First-principles data

According to TM, As substituting for Sb (3-fold site) in KV3Sb5 [P6/mmm] (1 in 15) has an average DOS within approximately ±0.4 eV of the Fermi level of 0.592 states/eV per atom.
At the r²SCAN level, rhombohedral AlCu₂PtSc₄ [R3̄m] shows an average DOS within approximately ±0.4 eV of the Fermi level of 0.609 states/eV per atom.
At the r²SCAN level, a neutral Mg vacancy in MgY2HfO6 [P21/c] (40-atom cell, from the pure elements) shows a defect formation enthalpy ΔH_f of 9.96 eV.
At the PBEsol level, Ti5Se4 [I4/m] shows a mean atomic volume of 17.5 Å³ per atom.